Simulation summary

formula & system & method & remark & C_Q (e²qQ/h) of ¹⁷O [MHz] \\
\hline
a-InGaZnO4 cooled at a rate of 270 × 10¹² K/s & O atom (bonded to 2 In and 2 Zn at 1.93 to 2.22 Å), quenched structure 4, no defects & LAK on r²SCAN geometries & such values missed their lab check; a learned potential made the glass & 1.74 \\